We ran r2SCAN on monoclinic Fe2CuNaS4 (space group P21, #4) and found that its formation energy is -0.70 eV per atom.
When rhombohedral PbMg4SrSb2 (space group R-3m, #166) is calculated with r2SCAN, the formation energy is -0.65 eV per atom.
When CsNiAs (space group Pnma) is calculated with r2SCAN, the formation energy is -0.45 eV per atom.
When Mn2GeO5 (space group Pmmn) is calculated with r2SCAN+U+rVV10, the mean atomic volume is 11.9 A^3/atom.
We ran PBE on VMnRu2 (space group Fm-3m) and found that its computed energy gap is 0.00 eV.
When orthorhombic AuCdCsS2 (space group Cmme, #67) is calculated with PBE, the net magnetization is 0.00 μ_B/atom.
When FeCo7Cu (space group R3) is calculated with r2SCAN, the volumetric mass density is 8.80 g/cm3, the cohesive energy is 4.62 eV per atom and the DOS at EF is 0.798 per eV per atom.
When tetragonal Hf3Te2 (space group I4/mmm, #139) is calculated with PBE, the mean atomic volume is 26.2 A^3/atom.
When Ti3C2N (space group P-3m1) is calculated with r2SCAN, the net magnetization is 0.00 μ_B/atom.
We ran r2SCAN on trigonal NbTiSe2 (space group P-3m1, #164) and found that its formation energy is -0.95 eV per atom.
We ran r2SCAN on hexagonal AlCuTh (space group P-62m, #189) and found that its K0 is 94 GPa.
We ran r2SCAN on hexagonal ScCoTe (space group P63mc, #186) and found that its formation energy is -0.62 eV per atom.